Calculated properties

We ran r²SCAN on HSE06 geometries on carbon at an interstitial site in silicon (charge +1, spin 1/2, about C2v symmetry, nucleus: Si with 4 Si at 2.35 to 2.36 Å, 7.02 Å from the atom with the most spin, mean of 4 alike) and found that its Voronoi spin population of the atom is 0.006 electrons.

We ran DD-PBE0 on HSE06 geometries on a carbon monovacancy in 4H-silicon carbide [P6_3mc, hexagonal] (4H polytype, charge -1, spin 1/2, on the quasi-cubic site of C, about Cs symmetry, nucleus: Si with 3 C at 1.88 to 1.93 Å, with the most spin, mean of 2 alike) and found that its Voronoi spin population of the atom is 0.225 electrons.